Computed values

* rhombohedral Hg6S5Se (space group R3m): DFT-LDA (remark: doubtful: it includes the strain energy of another functional's geometry) formation energy per atom -0.22 eV atom⁻¹
* triclinic Ag2GaBTeSe3 (space group P1): r2SCAN meta-GGA formation energy per atom -0.27 eV atom⁻¹
* rhombohedral ordered Zn0.5Cd0.5CN2 (space group R-3m), superlattice with a 1 + 1 repeat: DFT-LDA (remark: doubtful: it includes the strain energy of another functional's geometry) formation energy per atom -0.14 eV atom⁻¹
* rhombohedral TaMoSi3C5 (space group R3m): LAK (remark: doubtful: it includes the strain energy of another functional's geometry) formation energy per atom 0.09 eV atom⁻¹
* cubic SbRh3 (space group Pm-3m): AM05 formation energy per atom -0.24 eV atom⁻¹
* β-AgAlO2: AM05 formation energy per atom -1.87 eV atom⁻¹
* orthorhombic In2Al3As3Bi2 (space group Imm2): SevenNet-0 (machine-learned potential) formation energy per atom -0.19 eV atom⁻¹
* rhombohedral InAl2BAs4 (space group R3m): vdW-DF3-opt2 (remark: doubtful: it includes the strain energy of another functional's geometry) formation energy per atom -0.09 eV atom⁻¹